Simulation summary

Calculations on the (110) La₈Ag₂Al surface in C2/m (slab thickness = 14.8 Å) with r²SCAN-L yield a work function Φ of 2.71 eV.
With GGA-PBEsol, we obtain for the (100) surface of ZrNi2Si2 in I4/mmm (9.3 Å film) a work function Φ of 4.63 eV.
Calculations on NbCo₂Te₃ in P2₁/m with HSE06 yield a DOS near EF (about ±0.4 eV) of 0.179 states/eV per atom and a maximum spin magnetic moment on a single atom of 1.976 μ_B.
With r²SCAN, we obtain for CaHOF in Pmn2₁ a V/N of 12.1 Å³/atom.
With GGA-PBEsol, we obtain for the (100) ordered InP₀.₂As₀.₈ surface in I4/mmm (slab thickness = 4.0 Å) a surface formation energy of 0.52 J/m2.
With PET-OMat-S (machine-learned potential), we obtain for Fe substituting for Ag in φ-AgIn2 in I4/mcm (1 in 8) a ΔE_sub of 0.83 eV.
With GGA-PBEsol, we obtain for Br substituting for I (Br_I) (next to 1 Bi, 4 I, 4 O and 4 Y) in a sheet of YBiO₂I₂ (substituted fraction x = 1/8) a ΔE_sub of -0.47 eV.
Calculations on TiTaWAl in F4̄3m with r²SCAN+SOC yield a DOS near EF (about ±0.4 eV) of 0.548 states/eV per atom.